rhombohedral SrGa2TiO6 (R32, no. 155) by HSE06 hybrid DFT → calculated smallest valence-to-conduction band gap at the same k-point 3.251 eV